First-principles data

compound & symmetry & system & theory & result \\
\hline
Hf₄MoN₄ & I4/m & with the lattice vectors of Hf₄ZrN₄ & PET-MAD-S 1.6 (machine-learned potential) & C44 115.6 GPa; Poisson's ratio (Hill) 0.261; longitudinal acoustic velocity (polycrystalline average) 5.169 km s⁻¹; polycrystalline shear wave velocity 2.941 km s⁻¹; Debye temperature from elastic wave velocities 414.1 K \\
Zn2SbTi3O8 & R-3m & +1% biaxial strain in the (10-10) plane & HSE12+SOC & density of states within about 0.4 eV of the Fermi energy 0.160 states/eV per atom \\